(OH + H)/AlN(10-10) (1 OH per top Al site, 1 H per top N site), etch step *Al + *OH + HF(g) + H2O(g) → *Al-F + H2O(g) + H2O(g) (HF turning OH into H2O, with H2O as the proton's relay), 0.93 nm² slab model; r2SCAN+rVV10 (remark: the surface is metastable, as it has a lower form); lower bound on the magnitude of the TS imaginary frequency 553 cm-1
Si(110), with one H on each top Si atom, etch step (*Si)(*SiH)2SiH + H2O(g) + H2O(g) → (*SiH)2SiH(OH) + *SiH + H2O(g) (H2O breaking the Si-Si back bond, with a second H2O as the proton's relay), 1.25 nm² cell; r2SCAN+rVV10 (remark: the saddle covers only a later part of the step); lower bound on the magnitude of the TS imaginary frequency 210 cm-1
chlorine-passivated Si0.5Ge0.5(100)-2×1 surface with a single Cl bonded to every dimer atom, etch step H(g) → H (on the site's neighbour Si), with the surface's Si-Si parted (the first reaction of H• near the Ge-Si back bond of (*Ge)(*Si)(*SiCl)GeCl), near the site: one Si that starts bonded to Si at 2.35, Si at 2.37, Si at 2.38 and Ge at 2.41 Å, 1.22 nm² cell; r2SCAN+rVV10 (remark: one random arrangement of the alloy; the saddle may be that of another motion; so low a frequency is only rough); lower bound on the magnitude of the TS imaginary frequency 156 cm-1
Br-Ge(111) surface with each top Ge atom singly terminated, etch step (*Ge)2GeBr2 → the surface without it + GeBr2(g) (GeBr2 leaving; once the site has reacted with 1 HBr), 1.25 nm² slab model; r2SCAN+rVV10 (remark: includes the strain of a crowded layer; so low a frequency is only rough); lower bound on the magnitude of the TS imaginary frequency 62 cm-1
(101) surface of α-cristobalite SiO2 with 4.9 Q³ silanols per nm², reaction O-WF5* + H2Se → O-WF4(SeH)* + HF (co-reactant's ligand exchange; following O-H* + WF6 → O-WF5* + HF; the grafted W is bonded to one O of the surface), lateral cell size 1.63 nm²; r2SCAN+rVV10 (remark: so low a frequency is only rough); lower bound on the magnitude of the TS imaginary frequency 124 cm-1
hydroxylated α-Al2O3(0001) surface bearing 15.3 bridging OH per nm², reaction O-H* + Zr(OMe)4 → O-Zr(OMe)3* + MeOH (first ligand exchange), lateral cell size 1.37 nm²; r2SCAN+rVV10 (remark: so low a frequency is only rough); lower bound on the magnitude of the TS imaginary frequency 112 cm-1